Q: What does r2SCAN give for RbCaH3 (Pm-3m)?
A: The electronic permittivity is 2.96, the ionic permittivity is 6.74, the refractive index is 1.72, the birefringence is 0.000, the reflectance below the gap is 0.070 and the electronic polarisability is 8.69 Å³ per formula unit.

Q: What does HSE06 give for Ca2LaTaO6 (Pc)?
A: The electronic permittivity is 3.87, the refractive index is 1.97, the birefringence is 0.037, the reflectance below the gap is 0.106 and the electronic polarisability is 15.9 Å³ per formula unit.